Computed values

[r²SCAN] cubic Pt (Fm3̄m), shear plane (110), shear direction [001], remaining stresses zero (remark: a lower, probably false magnetic state was set aside; past the first instability in r2SCAN): length of the most stretched Pt–Pt bond at 17.5% shear strain = 3.054 Å